First-principles data

Within HSE06-D3(BJ)//r2SCAN+rVV10 with a ωB97M-V cluster correction, the etch step (*O)SiF3 + HCl(g) + NH3(g) → *OH + NH3(g) + SiClF3(g) (HCl breaking the last Si-O back bond, with NH3 as the proton's relay; once the site has reacted with 2 HF) on SiO2(101) surface in the α-cristobalite phase with a silanol number of 4.9 OH/nm² (single silanols) (1.63 nm² cell) (remark: r2SCAN+rVV10 missed its lab check on barriers; a higher saddle may lie on the way; a proton is already shared or passed in the adsorbed state; the saddle covers only a later part of the step) is found to have an activation barrier (from the adsorbed state) of 1.56 eV.